iron tantalum telluride FeTaTe3 (P21/m) | r²SCAN+rVV10 | G-modulus: 21.6 GPa | Young modulus: 51.9 GPa | negative ratio of transverse to axial strain: 0.20 | density ρ: 7.69 g/cm3 | K: 25.3 GPa | A^U: 1.6
C9H8N2O6 (P-1) | r²SCAN+rVV10 | G-modulus: 8.2 GPa | Young modulus: 21.1 GPa | negative ratio of transverse to axial strain: 0.29 | density ρ: 1.71 g/cm3 | K: 13.4 GPa | A^U: 7.3
potassium europium niobium oxide K2EuNb5O15 (Pbam) | DFT-r2SCAN | G-modulus: 89.0 GPa | Young modulus: 225 GPa | negative ratio of transverse to axial strain: 0.27 | density ρ: 5.02 g/cm3 | K: 159 GPa | A^U: 0.28
lanthanum scandium sulfide LaSc3S6 (P21/m) | DFT-r2SCAN | G-modulus: 40.9 GPa | Young modulus: 105 GPa | negative ratio of transverse to axial strain: 0.29 | density ρ: 3.65 g/cm3 | K: 81.6 GPa | A^U: 0.23
NiCuSb (F-43m) | DFT-r2SCAN | G-modulus: 31.8 GPa | Young modulus: 88.1 GPa | negative ratio of transverse to axial strain: 0.38 | density ρ: 8.40 g/cm3 | K: 126 GPa | A^U: 0.23
Mg-Ni-Cu compound MgNi2Cu3 (P6/mmm) | DFT-r2SCAN | G-modulus: 65.3 GPa | Young modulus: 169 GPa | negative ratio of transverse to axial strain: 0.29 | density ρ: 7.08 g/cm3 | K: 137 GPa | A^U: 0.15
YSc5Rh6 (Cmmm) | DFT-r2SCAN | G-modulus: 54.4 GPa | Young modulus: 145 GPa | negative ratio of transverse to axial strain: 0.33 | density ρ: 7.53 g/cm3 | K: 143 GPa | A^U: 0.01
MnFeF5·2H2O (Imma) | r²SCAN+U | G-modulus: 29.0 GPa | Young modulus: 74.3 GPa | negative ratio of transverse to axial strain: 0.28 | density ρ: 2.92 g/cm3 | K: 53.7 GPa | A^U: 0.46